Computed values

Ni2Si (Pnma, No. 62), interstitial rhenium diffusion, short axis b, intermediate axis a, long axis c by optB86b-vdW on r2SCAN geometries (remark: not checked against measurements; the whole cell distorts, so it may depend on the cell's size) => Em along [010] 1.96 eV, barrier to long-range 3D migration 2.02 eV, formation energy of the highest transition state for Re migration, referenced to bulk Re 5.76 eV
amorphous In-Ga-Zn oxide (In:Ga:Zn = 1:1:2), In atom (bonded to 5 O at 2.07 to 2.28 Å), defect-free, quenched sample 7 by LAK on r2SCAN geometries (remark: such values missed their lab check, which had only other elements; a learned potential made the glass) => C_Q(¹¹⁵In) 278 MHz
bare Co(0001), ordered monolayer of the carboxylic acid C7HF5O2 (R-COOH → RCOO* + ½ H2, R = pentafluorophenyl), 3.17 molecules per nm², 2 per cell by optB88-vdW on rev-vdW-DF2 geometries (remark: this kind of calculation missed its lab check; such changes were mostly too negative; noisy by about 0.05 eV) => work-function modification Δϕ due to the coating 0.13 eV
Ni at the Σ5 (310)[001] symmetric tilt grain boundary of Al (fcc), interstitial, 3.96 solute atoms/nm² by r2SCAN + Landauer transport (remark: this method missed its lab check on pure metals' clean boundaries; may not be converged) => excess specific resistance relative to the clean boundary 0.096 fΩ m², RA 0.442 fΩ m², average electron reflection coefficient 38.8 %, Landauer conductance per unit cross-sectional area 0.8789 ×10¹⁵ S/m²
wurtzite AlN (P6_3mc, No. 186), pair made of zirconium incorporated on the aluminum sublattice and zirconium incorporated on the aluminum sublattice, charge -1, spin 1/2, about Cs symmetry, nucleus: Al with 4 N at 1.88 to 1.90 Å, 5.4 Å from the atom with the most spin, mean of 2 alike by HSE06 hybrid DFT (remark: the isotropic part lacks core polarization) => isotropic component of the aluminum-27 hyperfine interaction 6.31 MHz, ²⁷Al anisotropic hyperfine constant b (A∥ = a + 2b) 0.43 MHz
pristine NiAl(110), ordered monolayer of the amine C6H7N (R-NH2 → RNH2*, R = phenyl), 4.33 molecules/nm², 2 per cell by rev-vdW-DF2 (remark: this kind of calculation missed its lab check) => monolayer thickness (top atom of the uncoated surface to top atom of the molecules, excluding H) 5.9 Å
interstitial In near the interface of amorphous HfO2 on amorphous In3GaZn2O8, 5.3 Å into the amorphous HfO2 from interface 1, bonded to 6 O at charge +3, bonded to 1 Hf + 4 O at charge +1 by r2SCAN meta-GGA (remark: one site in one model; shallow levels aren't counted; includes a wider rearrangement of the stack; the defect moves or rebonds away from this site; its depth differs with its charge) => stable charge state across the a-In3GaZn2O8 band gap 3 e
chlorinated monoclinic HfO2(-111) bearing Cl at 2.3 terminal and 6.9 bridging sites per nm², surface Hf atom (bonded to 4 O and 3 Cl, and to F of the adsorbate; 2.0 Å below the adsorbate-free surface's top heavy atom) beside reacted HF (split into F (on Hf) and H (on Cl)), adsorbed at an areal density of 0.76/nm² by HSE06 ΔSCF on r2SCAN+rVV10 geometries (remark: its lab check passed, but had no case like this; its calibration, in a metal, may not carry over; other products may be lower; less sure for a transition metal in a compound) => BE(Hf 4f7/2) relative to E_vac of the surface prior to adsorption (single-line experimental calibration) 23.55 eV
one Cs atom on free-standing monolayer InSe with one Se vacancy in the upper face, where it lands from above by r2SCAN+rVV10 => Bader charge of Cs 0.88 e, Hirshfeld atomic spin moment, Cs 0.02 μB, total spin moment of the cell 1 μB, nearest-neighbor Cs–Se distance 3.64 Å, nearest-neighbor Cs–In distance 4.02 Å
4H polytype of SiC (P6₃mc) with manganese substituted for 6.25% of its silicon atoms (3.0×10²¹ dopants per cm³), periodically repeated neutral dopants, k site coordinated by 4 C, r2SCAN lattice constants of the pristine host, site symmetry 3m, no SOC by r2SCAN meta-GGA (remark: not checked against measurements; another form is close in energy, and other methods may prefer it) => majority-spin Mn d level center in the VB relative to the VBM -0.75 eV, bottom of the majority-spin Mn d level in the valence band (above the valence band edge) -1.33 eV, top of the Mn d level in the VB, majority spin, relative to the VBM -0.17 eV, occupancy of the spin-majority Mn-derived d level in the VB 100 %, share on Mn of the majority-spin Mn d level in the valence band 35 %
*CF3CO → *CCF3 + *O on Ir(111) predosed with oxygen to 5.8 atoms nm⁻², lateral cell area: 1.03 nm² by rev-vdW-DF2 (remark: this method missed its lab check on clean surfaces' barriers; the barrier may be too high, as the path starts above the reactants' lowest state) => reaction barrier measured from the adsorbed reactant 1.90 eV, reverse reaction barrier with respect to separately adsorbed products 1.70 eV, ETS(covered) − ETS(clean), both relative to the gas phase 0.75 eV
non-crystalline In2O3, O atom (bonded to 4 In; 3.00 Å from the defect) at an O vacancy with one H 2.6 Å away (charge -1; as H on metal; the missing O was bonded to 4 In; the metals nearest to the vacant site are In at 1.8 Å, In at 2.1 Å, In at 2.3 Å, In at 3.0 Å and In at 3.9 Å) by r2SCAN meta-GGA (remark: such values missed their lab check; a learned potential made the glass; it may ionize in a larger cell; metals trap two of the electrons, and in HSE06 such forms are almost never as stable as charge +1) => C_Q (e²qQ/h) of ¹⁷O 3.96 MHz, EFG tensor asymmetry 0.56
O at an interstitial site near the interface between (1-100)-oriented 4H-SiC and its SiO2 overlayer, in 4H-SiC at 0.0 Å from interface 2, charge-dependent bonding: 1 C + 1 Si (+1), 2 Si (-2) by HSE06 hybrid DFT (remark: one site in one model; its rebonding leaves an atom further out short of a bond; the defect moves or rebonds away from this site; its depth differs with its charge; this method missed its lab check) => effective U for charge state -1 -0.89 eV
Si0.5Ge0.5(100)-(2×1) slab whose dimer atoms each carry one Cl, surface Cl atom (bonded to Ge, and to Zn of the adsorbate; 0.1 Å above the adsorbate-free surface's top heavy atom) beside reacted ZnEt2 (split into C2H5ClZn (with Cl from the slab, on Cl) and C2H5 (on Ge)), adsorbed at an areal density of 0.82/nm² by r2SCAN+rVV10 (remark: one random arrangement of the alloy; other products may be lower) => Cl–Ge bond length 2.23 Å, Cl–Zn(ads) bond length 2.62 Å
amorphous In-Ga-Zn oxide (In:Ga:Zn = 1:2:1), O atom (bonded to 1 Ga and 3 Zn at 1.90 to 2.12 Å), defect-free, quenched sample 8 by LAK on r2SCAN geometries (remark: such values missed their lab check; a learned potential made the glass) => C_Q (e²qQ/h) of ¹⁷O 1.69 MHz
the reaction CH3OH* → CH2OH* + H* on Rh(211) precovered with 1.7 (MeCp) per nm², 1.78 nm² cell by harmonic transition-state theory on optB88-vdW//rev-vdW-DF2 (remark: the same calculation in rev-vdW-DF2 missed its lab check on clean surfaces' barriers; the layer has a lower arrangement that the search missed; any barrier to entering the layer is left out) => log10 of the reactive sticking coefficient at 300 °C, neglecting site blocking by the layer -1.7
reaction Ru(Me-amd)2(CO)2* → Ru(Me-amd)(CO)2* + Me-amd* on Ru(0001) precovered with 12.6 Si per nm², 1.59 nm² cell, Me-amd: N,N'-dimethylacetamidinate by RPBE//rev-vdW-DF2 (remark: the layer has a lower arrangement that the search missed; the surface itself rearranges; the search may have missed a lower arrangement of the layer; the path may rise further; only an estimate, as no saddle converged) => ETS relative to the gas-phase reactant 0.47 eV
sphalerite-type CdTe, phosphorus incorporated on the tellurium sublattice, charge -1, Td symmetry, local vibrational mode: the only one, 3-fold degenerate by r2SCAN meta-GGA => fractional contribution of the defect's phosphorus atom to the kinetic energy of the mode 0.88, kinetic energy fraction of the mode localised on the largest contributor of the 4 Cd neighbours at 2.51 Å from the defect P 0.03, 2nd highest kinetic energy distribution (KED) fraction among the 4 cadmium atoms 2.51 Å from the defect's phosphorus 0.03, 3rd largest fractional contribution to the mode kinetic energy among the 4 Cd neighbors 2.51 Å away from the P of the defect 0.03, fraction of the mode's kinetic energy on a Cd atom 2.51 Å from the defect's P atom (4th largest fraction among 4 such atoms) 0.03
W-O bond breaking by H2PO4⁻(aq) in WO3 modeled as a WO2(OH)-OWO2OH cluster, pathway with the entering group first bound to the metal, at 1 M etchant with 3 more explicit waters by PBE0-D3(BJ)/SMD//B3LYP-D4 (remark: this method missed its lab check; the change with temperature is unreliable; the metal has fewer neighbors than in many solids, so may react far more easily than its film; the metal may hold too few waters; ωB97M-V's barriers on metals are below measured ones; forms with a further bridge, which can be much lower, were left out) => log10 of the per-bond transition state theory rate in s⁻¹ at 80 °C in 1 M etchant 5.1, log10 of the per-bond transition state theory rate in s⁻¹ at 160 °C in 1 M etchant 6.7
TaN(001)/a-Al2O3/TaN(001) stack, Al atom (bonded to 3 O at 1.75 to 1.79 Å and 1 N at 1.76 Å; 2.4 Å into the amorphous Al2O3 from the electrode's outer plane) in a stack by PBEsol ΔSCF on r2SCAN geometries (remark: atoms' shifts narrowly missed their lab check; one small model of the interface; the stack has a lower, rebuilt form; the shift's zero is unsure by a few tenths of an eV; the frozen core made Al's shifts 12% off in test molecules) => Al 2p binding energy shift relative to the average in amorphous Al2O3 at 3 to 5.5 Å from the metal -1.04 eV, initial-state Al 2p CLS relative to the average line 3 to 5.5 Å into the amorphous Al2O3 from the metal -0.63 eV, final-state term of ΔEB(Al 2p) relative to the mean line 3–5.5 Å from the metal in a-Al2O3 -0.41 eV
the aqueous cleavage of the Si-N bond of Si(NH2)3-NH2 (a cluster model of silicon nitride) by acid hydrolysis with H3O⁺, no further explicit waters, etchant at 1 mol/L, associative path by PBE0-D3(BJ)/SMD//B3LYP-D4 (remark: this method missed its lab check; with so few waters the separated reactants lie too high, so the etchant seems too reactive) => complexation free energy at 25 °C (reactant complex minus separated reactants) -105.2 kJ mol⁻¹, G(TS1) − G(separated reactants) for Si–O bond formation with H transfer at 25 °C -45.9 kJ mol⁻¹, free energy of the adduct intermediate relative to the isolated reactants at 25 °C -165.0 kJ mol⁻¹, Gibbs free energy of TS2 (Si–N bond cleavage) relative to the separated reactants at 25 °C -126.8 kJ mol⁻¹, relative free energy of the product complex (PC) at 25 °C, with the sum of the isolated reactants set to zero -156.7 kJ mol⁻¹
a regular Zn atom (as a self-trapping site) near the interface of amorphous HfO2 on amorphous InGaZn4O7, 4.4 Å into the amorphous InGaZn4O7 from interface 2, at a site bonded to 4 O by HSE06 hybrid DFT (remark: one site in one model; shallow levels aren't counted) => stable charge state across the a-InGaZn4O7 band gap 0.00 e
HfSiO4 (I4_1/amd, No. 141), pair made of titanium incorporated on the hafnium sublattice and aluminum incorporated on the silicon sublattice, charge +2, spin 3/2, about C1 symmetry, nucleus: O with 1 Si at 1.66 Å and 1 Hf at 2.11 Å, 3.49 Å from the atom with the most spin by DD-PBE0 on HSE06 geometries => ¹⁷O A_iso -17.8 MHz, electron–nuclear dipolar coupling constant T for ¹⁷O (A∥ = A_iso + 2T) -34.5 MHz, ¹⁷O quadrupolar coupling constant CQ -10.6 MHz, atomic spin population (Voronoi partitioning) 0.638 electrons
α-cristobalite SiO2(101) with 4.9 single silanols per nm², surface O atom (bonded to H and Si, and to In of the adsorbate; donating an H bond to O; 0.1 Å below the adsorbate-free surface's top heavy atom) beside the adsorbed product of the step O-InMe2* + NH3 → O-InMe(NH2)* + CH4 (earlier: InMe3 binds at O-H and loses Me as CH4), coverage 0.61 per nm² by r2SCAN on r2SCAN+rVV10 geometries (remark: the product may have lower forms) => net Bader charge of the oxygen atom in the ground state -1.47 e, final-state partial charge on O from Bader analysis, including the charge of the core hole -0.91 e
corundum-type Ga2O3, cobalt incorporated on the gallium sublattice by r2SCAN with HSE06 band edges (remark: less sure for a partly filled d or f shell; the host's gap may be too narrow; this method missed its lab check) => (+1/+2) CTL above the VBM 0.84 eV, (+1/+2) CTL below the CBM 3.80 eV, (0/+1) CTL above the VBM 1.53 eV, (0/+1) CTL below the CBM 3.11 eV, (-1/0) CTL above the VBM 3.31 eV, (-1/0) CTL below the CBM 1.33 eV
TaI adsorbed on the Si-terminated TaSi2(10-12) surface precovered with 15.7 Si atoms/nm², lateral cell area: 1.53 nm² by rev-vdW-DF2 (remark: the surface itself rearranges; the layer rearranges into a lower form than its reference; the layer is metastable) => adsorbate net charge from Bader charge analysis 0.53 e, adsorbate-induced work function change 0.13 eV, harmonic ν_max of the adsorbate 186 cm⁻¹
the gas-phase ion-pair formation e⁻ + FeCpMe(CO)2 → FeMe(CO)2⁺ + Cp⁻ + e⁻ by B2GP-PLYP-D3(BJ)//ωB97X-D3(BJ) (remark: not checked against measurements; a ground state's spin is unsure) => thermochemical threshold Eth(0 K) 9.95 eV
baddeleyite (ZrO2), pair made of strontium incorporated on the zirconium sublattice and chlorine incorporated on the oxygen sublattice, ground-state structure at each charge state q by HSE06 hybrid DFT (remark: not checked against measurements) => relaxation volume at charge -2, Fermi level at the top of the valence band 17.9 Å3, V_rel (q = -2, EF = CBM) 19.0 Å3
amorphous In-Zn oxide (In:Zn = 2:1), Zn atom (bonded to 4 O; 2.61 Å from the defect) at interstitial H (charge -1; as a hydroxyl; nearest metals In at 2.4 Å, In at 2.5 Å, Zn at 2.6 Å, In at 2.7 Å and In at 2.8 Å) by LAK on r2SCAN geometries (remark: such values missed their lab check; a learned potential made the glass; it may ionize in a larger cell; metals trap two of the electrons, and in HSE06 such forms are almost never as stable as charge +1; includes a lasting rearrangement of the glass) => ⁶⁷Zn C_Q 26.2 MHz
zincblende GaP (F-43m, No. 216), vacant phosphorus site, spin-polarized, total moment 1 μB at charge state +2 and 0 μB at charge state +1 by HSE06 hybrid DFT (remark: one charge is never the lowest (negative U); such energies were too low in their lab check) => vertical photoluminescence energy for electron capture at charge +2 1.58 eV, vertical valence-band-to-defect transition energy, initial charge +2 0.68 eV
bare α-Al2O3(1-102), C atom (in C5H7O2; bonded to 3 H and C; one of 2 alike) of reacted acetylacetone (enol) (split into C5H7O2 (on Al) and H (on O)), coverage 0.82 per nm² by r2SCAN+rVV10 (remark: other products may be lower) => C–H bond length 1.09 Å, internuclear distance of the carbon-carbon bond 1.50 Å, vertical position with respect to the top non-H surface atom prior to adsorption 3.2 Å
sublimation 1/2 Al2(C5H10N)2(Me)4(s) → AlC7H16N(g) (C5H10N has SMILES [NH-]C1CCCC1), molecular crystal, P41212, Z = 4 (primitive cell) by r2SCAN-D4//rev-vdW-DF2 (remark: the same calculation in rev-vdW-DF2 missed its lab check on differences between like compounds) => static sublimation energy without vibrational contributions 183.0 kJ mol⁻¹, solid-to-gas enthalpy change at 298 K 176.8 kJ mol⁻¹